r2SCAN gives Ag2PbGeS4 [Ama2] a peak electromechanical coupling k² of the shear thickness mode of 28.7 % and a maximum effective transverse piezoelectric coefficient e_31,f of 0.95 C/m2.
HSE06 + spin-orbit coupling gives electrons in Ba2MgH6 [P-3m1] a thermoelectric power at 900 K and a carrier density of 1e+18 cm⁻³ of -689 μV/K, a thermoelectric power at 900 K and a carrier density of 1e+19 cm⁻³ of -492 μV/K, a thermoelectric power at 900 K and a carrier density of 1e+20 cm⁻³ of -300 μV/K and a thermoelectric power at 900 K and a carrier density of 1e+21 cm⁻³ of -132 μV/K.
r2SCAN+rVV10 and r2SCAN gives AlPSe3S [P1] a centre of the most intense infrared absorption band of 363 cm⁻¹, a highest infrared intensity among the vibrational modes of 439 km/mol, a sum of IR intensities of 2030 km/mol and a highest infrared-active longitudinal optical mode frequency of 529 cm⁻¹.
HSE06 + spin-orbit coupling gives electron carriers in Cs2LiScI6 [P-3m1] a thermoelectric power at 300 K and a carrier density of 1e+18 cm⁻³ of -580 μV/K, a thermoelectric power at 300 K and a carrier density of 1e+19 cm⁻³ of -384 μV/K, a thermoelectric power at 300 K and a carrier density of 1e+20 cm⁻³ of -204 μV/K and a thermoelectric power at 300 K and a carrier density of 1e+21 cm⁻³ of -85 μV/K.
r2SCAN+rVV10 predicts that LaAlTe3 [C2/m] (at 600 kelvin) has a cubic force at classical thermal amplitudes (% of harmonic) of 26, a four-phonon percentage of the total scattering rate of heat-carrying phonons of 10 and a percent of lattice heat conduction due to interband phonon tunneling of 20.
r2SCAN predicts that Mg3ZnO4 [Cm] (at 600 kelvin) has a median phonon mean free path for heat conduction of 21 nm, a median v_g of heat-carrying phonons of 3.6 km/s and a median relaxation time τ of the heat carriers of 6.6 ps.
r2SCAN gives Ca5As4P4 [C2/m] a heat capacity per unit mass at constant volume and 298 K of 0.475 J/g·K.
HSE06 + spin-orbit coupling predicts that electron carriers in Al2O3 [C2/m] has a thermoelectric power at 300 K and a carrier density of 1e+18 cm⁻³ of -374 μV/K, a thermoelectric power at 300 K and a carrier density of 1e+19 cm⁻³ of -186 μV/K and a thermoelectric power at 300 K and a carrier density of 1e+20 cm⁻³ of -55 μV/K.
r2SCAN and r2SCAN+rVV10 gives GeAs2 [Pbam] a high-frequency dielectric constant of 12.4, an ε_ionic of 0.71, an optical index n of 3.53, a birefringence of 0.321, an optical reflectivity at photon energies below E_g of 0.311 and an optical polarizability of 13.6 Å³ per formula unit.
r2SCAN predicts that ZnBe2Te3 [Cc] (at 300 K) has a median phonon mean free path for heat conduction of 210 nm, a median v_g of heat-carrying phonons of 2.3 km/s and a median relaxation time τ of the heat carriers of 78 ps.
r2SCAN predicts that α-LiSiON (at 600 kelvin) has a phononic part of the thermal conductivity for heat flow along the crystallographic a axis of 11 W m⁻¹ K⁻¹, a b-direction phonon thermal conductivity k_ph of 5.9 W m⁻¹ K⁻¹ and a κ_L,c of 13 W m⁻¹ K⁻¹.
HSE06 + spin-orbit coupling predicts that electron carriers in C7H6CuIN4 [C2] (remark: The electrons are so heavy that they may hop rather than move in bands, which the calculation assumes) has a thermoelectric power at 300 K and a carrier density of 1e+18 cm⁻³ of -775 μV/K, a thermoelectric power at 300 K and a carrier density of 1e+19 cm⁻³ of -576 μV/K, a thermoelectric power at 300 K and a carrier density of 1e+20 cm⁻³ of -377 μV/K and a thermoelectric power at 300 K and a carrier density of 1e+21 cm⁻³ of -167 μV/K.